According to hybrid DFT (HSE06), F_i at the In0.25Ga0.75N/GaN(0001) heterointerface (2.85×10¹⁴ per cm²) has a segregation energy (from the interior of GaN) of -0.62 eV, a segregation energy (from the interior of In0.25Ga0.75N) of 0.03 eV and a partition energy (inside In0.25Ga0.75N less inside GaN) of -0.65 eV.
At the r2SCAN+rVV10 level, Fm-3m Rh(111) on P42/mnm MgF2(101) shows a shortest distance across of 2.27 Å and an interface dipole of 0.43 eV.
According to r2SCAN+rVV10, In2Ge2O7(110) [C2/m] on AlSb(110) [F-43m] has a work of separation of 1.05 J/m², a shortest distance across of 1.76 Å and an interface dipole of 0.77 eV.
According to dielectric-dependent PBE0, a-Lu0.9Si0.1O1.55/Ge (remark: a learned potential made the glass; this method failed its lab check) has a calculated insulator gap of 5.879 eV.
According to r2SCAN+rVV10 with HSE06 band edges, I41/amd YSi2(001) on R-3m NaInS2(10-14) (remark: this method failed a lab check: a barrier's change between two metals on one substrate) has an electron barrier of 0.86 eV and a hole barrier of 1.94 eV.
According to DFT (r2SCAN), crystalline HfNbC2 on amorphous Al2O3 with 4.5 O/nm² between them (remark: a learned potential made the glass) has a work function of the parted electrode of 4.790 eV.
At the r2SCAN+rVV10 level, Ag2ZnSnS4(001) [I-42m] on Bi2Se3O10(100) [C2/c] shows a work of separation of 0.28 J/m², a shortest distance across of 2.49 Å and an interface dipole of -0.39 eV.
According to r2SCAN+rVV10 with HSE06 band edges, I4/mmm Ba2ZnN2(001) on Fm-3m KF(100) has a valence offset (film less substrate) of 6.75 eV and a conduction offset (film less substrate) of -0.47 eV.
According to r2SCAN+rVV10 with HSE06 band edges, the YB2(10-11) [P6/mmm]/Ag2O(110) [Pn-3m] contact (remark: this method failed a lab check: a barrier's change between two metals on one substrate) has an electron barrier of 0.08 eV and a hole barrier of 0.95 eV.
At the DFT (r2SCAN) level, substitutional Mg on the Ga site at the Ag(110)/GaAs(110) interface (2.2×10¹⁴ per cm²) (remark: an idealized interface; this method failed its lab check on Si and Ge) shows a shift of the electron barrier (doped less clean) of 0.14 eV.
At the r2SCAN+rVV10 level, ScPd3(111) [Pm-3m] on TaS2(0001) [P6_3/mmc] shows a work of separation of 2.21 J/m², a shortest distance across of 2.38 Å and a contact potential of -1.66 eV.
According to r2SCAN+rVV10, Cr(110) on SrO(001) (rock salt structure) (remark: this method failed a lab check: a work of adhesion's change between two substrates) has a work of separation of 1.18 J/m², a work of adhesion (at most twice the metal's surface energy) of 1.18 J/m² and a contact angle of 129 degrees.
According to DFT (r2SCAN), Pt3Ga/GaN(10-10) has an interface energy of 1.19 J/m².
At the HSE06 + spin-orbit coupling level, the SiGe (6.25% Ge)/SiGe (31.25% Ge) interface, strained to Si0.6875Ge0.3125 (001) shows an electron barrier from the first layer into the second of 0.206 eV, a hole barrier from the first layer into the second of -0.142 eV, a calculated first layer's gap of 0.935 eV and a calculated second layer's gap of 1.000 eV.
According to r2SCAN+rVV10 with HSE06 band edges, P63/mmc Ru(0001) on Fm-3m Mg2Ge(111) (remark: this method failed a lab check: a barrier's change between two metals on one substrate) has an electron barrier of -0.08 eV and a hole barrier of 0.50 eV.
According to r2SCAN+rVV10, the Ag(001)/Nb-terminated NbB2(0001) interface has a work of separation of 3.34 J/m², a work of adhesion (at most twice the metal's surface energy) of 2.59 J/m², a contact angle of 0 degrees and a spacing of 2.39 Å.
According to r2SCAN+rVV10, SrAg5(10-10) [P6/mmm] on As2SO6(001) [P2_12_12] (remark: this method failed a lab check: work of separation) has a work of separation of 1.11 J/m².
According to r2SCAN+rVV10, PdS(110) [P4_2/m] on Li2AgSb(110) [F-43m] has a work of separation of 1.26 J/m², a shortest distance across of 2.39 Å and an interface dipole of 1.74 eV.
At the r2SCAN+rVV10 level, InTe(111) [Fm-3m] on BaCu2O2(100) [I4_1/amd] (remark: this method failed a lab check: work of separation) shows a work of separation of 0.72 J/m².
At the DFT (r2SCAN) level, a Nb/a-HfO2 stack (remark: a learned potential made the glass) shows a work function of the parted electrode of 3.811 eV and a unrelaxed work of separation of 3.098 J/m².
At the r2SCAN with HSE06 band edges level, PtGe2/β-Ga2O3(100) (remark: this method failed its lab check) shows an electron barrier of 0.70 eV and a hole barrier of 3.49 eV.
At the DFT (r2SCAN) level, ZrC/Ga2AsP(001) shows an interface energy of 0.04 J/m².
According to r2SCAN+rVV10, Pbam Pb3O4(100) on F-43m AlAs(110) has a work of separation of 1.47 J/m², a shortest distance across of 1.74 Å and an interface dipole of -0.07 eV.
According to r2SCAN+rVV10 with HSE06 band edges, the Sb(0001)/β-gallia-type Ga2O3(100) interface has an electron barrier of 0.71 eV.
According to r2SCAN+rVV10, the Ru(0001)/SrF2(110) interface (remark: this method failed a lab check: a work of adhesion's change between two substrates) has a work of separation of 0.54 J/m², a work of adhesion (at most twice the metal's surface energy) of 0.54 J/m² and a contact angle of 146 degrees.
According to r2SCAN+rVV10, the Pb(001)/Mo2C(111) interface has a work of separation of 2.08 J/m², a work of adhesion (at most twice the metal's surface energy) of 0.93 J/m², a contact angle of 0 degrees and a spacing of 1.39 Å.
According to r2SCAN+rVV10, ZrSe2(0001) [P-3m1] on MoS2(0001) [R3m] has a work of separation of 0.30 J/m², a shortest distance across of 3.42 Å and an interface dipole of 0.07 eV.
According to r2SCAN with hybrid band edges, a-Sn0.9Al0.1O1.95/GaN (remark: a learned potential made the glass) has a hole barrier of 0.976 eV.
According to DFT (r2SCAN), TiPt8/InAs(001) has an interface energy of 0.32 J/m².
At the r2SCAN with HSE06's opening level, an a-SiO2/mostly crystalline HfO2 interface with a 75/25 Ge/Al mixed-oxide layer (remark: a learned potential made the glass) shows a calculated slab gap of 4.879 eV.
According to r2SCAN with hybrid band edges, a-Ta0.8Ge0.2O2.4/4H-SiC (remark: a learned potential made the glass) has a hole barrier of 2.222 eV.
According to DFT (r2SCAN), PdBi2/Ge(001) has an interface energy of 0.65 J/m².